Within PBEsol, a (101)-oriented surface of Ta3NbMn2 (space group P4/mmm, tetragonal) (11.7 Å slab) is found to have a work function of 4.12 eV.

Ba2Sr2HfSnS8 (space group Pm, monoclinic) was studied in HSE06, where its volume equals 29.1 Å³/atom.